Computed values

1. Bi₂Pd₉Zr (#123): DFT (r2SCAN) shortest Pd–Pd bond length 2.80 Å, dNN(Zr–Pd) 2.80 Å, dNN(Pd–Bi) 2.87 Å
2. Sr3Ni2Sb4 (C2/m): r2SCAN+rVV10 dNN(Ni–Sb) 2.41 Å, dNN(Sr–Ni) 3.17 Å, dNN(Sr–Sb) 3.36 Å
3. Al₆AuPdBa₂ (#166): DFT (r2SCAN) dNN(Pd–Al) 2.47 Å, dNN(Au–Al) 2.67 Å, dNN(Ba–Al) 3.55 Å
4. Co₃FeSb₁₂ (#148): DFT (r2SCAN) dNN(Co–Sb) 2.53 Å, dNN(Fe–Sb) 2.56 Å
5. BaIrZn2Ge (P4/mmm): DFT (r2SCAN) dNN(Ir–Ge) 2.36 Å, dNN(Ir–Zn) 2.45 Å, dNN(Ba–Zn) 3.40 Å
6. Pd₉CrHf₂ (#123): DFT (r2SCAN) dNN(Hf–Pd) 2.76 Å, dNN(Cr–Pd) 2.79 Å, shortest Pd–Pd bond length 2.79 Å
7. AlCo₄Ti₅ (#123): DFT (r2SCAN) dNN(Ti–Co) 2.58 Å, dNN(Ti–Al) 2.77 Å
8. RuGa6 (Cmcm): DFT (r2SCAN) dNN(Ru–Ga) 2.56 Å, shortest Ga–Ga bond length 2.63 Å
9. Co₅CrAs (#123): DFT (r2SCAN) dNN(Co–As) 2.36 Å, shortest Co–Co bond length 2.47 Å, dNN(Cr–Co) 2.47 Å
10. Zr6AuAl (P4/mmm): DFT (r2SCAN) dNN(Zr–Al) 3.08 Å, dNN(Zr–Au) 3.08 Å, shortest Zr–Zr bond length 3.08 Å
11. C₁₀H₈N₆O₄Tl₂ (#14): r2SCAN+rVV10 dNN(C–H) 1.08 Å, dNN(C–N) 1.16 Å, dNN(C–O) 1.25 Å, dNN(O–N) 1.29 Å, dNN(Tl–O) 2.66 Å
12. ZnAgSrBa (#38): DFT (r2SCAN) dNN(Ag–Zn) 2.74 Å, dNN(Sr–Zn) 3.33 Å, dNN(Ba–Ag) 3.46 Å
13. BiAs3Se6 (P21/m): r2SCAN+rVV10 dNN(As–Se) 2.40 Å, dNN(Bi–Se) 2.78 Å
14. PrLi₃Se₃ (#148): DFT (r2SCAN) dNN(Li–Se) 2.57 Å, dNN(Pr–Se) 2.97 Å
15. NiHfSi (#62): DFT (r2SCAN) dNN(Ni–Si) 2.34 Å, dNN(Hf–Si) 2.69 Å
16. C16H22Cl2N2O6PdS2 (P-1): r2SCAN+rVV10 dNN(N–Pd) 2.02 Å, dNN(Pd–Cl) 2.31 Å
17. AlGaTa₄C₂ (#187): DFT (r2SCAN) dNN(Ta–C) 2.18 Å, dNN(Ta–Ga) 2.80 Å, dNN(Ta–Al) 2.85 Å
18. C₁₀H₈CdCl₂N₂ (#15): r2SCAN+rVV10 dNN(H–C) 1.08 Å, dNN(N–C) 1.33 Å, dNN(N–Cd) 2.35 Å, dNN(Cd–Cl) 2.57 Å
19. CuSc (#62): DFT (r2SCAN) shortest Cu–Cu bond length 2.61 Å, dNN(Sc–Cu) 2.65 Å
20. ScZrPd2 (Fm-3m): DFT (r2SCAN) dNN(Sc–Pd) 2.87 Å, dNN(Zr–Pd) 2.87 Å
21. ZnCd₂CaO₄ (#10): DFT (r2SCAN) dNN(Zn–O) 2.06 Å, dNN(Cd–O) 2.28 Å, dNN(Ca–O) 2.30 Å
22. MoSr₃O₆ (#14): DFT (r2SCAN) dNN(Mo–O) 1.92 Å, dNN(Sr–O) 2.42 Å
23. BaK₂SbF (#123): r2SCAN+rVV10 dNN(K–F) 2.59 Å, dNN(Ba–F) 2.78 Å, dNN(Ba–Sb) 3.66 Å
24. Ru3Ir5 (Pmm2): DFT (r2SCAN) shortest Ru–Ru bond length 2.65 Å, dNN(Ru–Ir) 2.67 Å, shortest Ir–Ir bond length 2.68 Å
25. NiHf₃C (#63): DFT (r2SCAN) dNN(Hf–C) 2.27 Å, dNN(Hf–Ni) 2.62 Å
26. AlZr₆S₂ (#58): DFT (r2SCAN) dNN(Zr–S) 2.64 Å, dNN(Zr–Al) 2.78 Å
27. Zn₂CuCa₃ (#62): DFT (r2SCAN) dNN(Cu–Zn) 2.52 Å, dNN(Ca–Cu) 3.00 Å
28. LaPd3PtB (P6/mmm): DFT (r2SCAN) dNN(Pd–B) 2.18 Å, dNN(Pd–Pt) 2.80 Å, dNN(La–Pd) 3.12 Å, dNN(La–Pt) 3.16 Å
29. Pd2GaBi (Pmmn): DFT (r2SCAN) dNN(Pd–Ga) 2.52 Å, dNN(Pd–Bi) 2.88 Å
30. C2H12F6N6Zr (P-1): r2SCAN+rVV10 dNN(N–H) 1.01 Å, dNN(C–N) 1.33 Å, dNN(H–F) 1.79 Å, dNN(Zr–F) 2.01 Å
31. Cu₂S₃O₁₂ (#148): DFT (r2SCAN) dNN(S–O) 1.47 Å, dNN(Cu–O) 1.95 Å
32. AlCu₂Ac (#166): DFT (r2SCAN) dNN(Cu–Al) 2.51 Å, dNN(Ac–Cu) 3.08 Å